Computed values

Eliashberg theory (on r2SCAN's linear response, with PBEsol's spin-orbit correction) predicts that Hf4BN3 [R-3m] (spin-orbit: if heavy) has a T_c (isotropic Migdal–Eliashberg) of 7.1 K, a r2SCAN superconducting critical temperature from the anisotropic Eliashberg equations with any spin–orbit coupling (SOC) correction applied of 8.4 K, an electron-phonon coupling constant λ of 0.74, a logarithmic average phonon frequency ω_log in r2SCAN, including any spin-orbit correction of 22.7 meV, a γ (r2SCAN, with SOC correction if any) of 7.85 mJ/(mol K²) and a clean-limit London penetration depth (r2SCAN, with any spin-orbit correction) of 50 nm.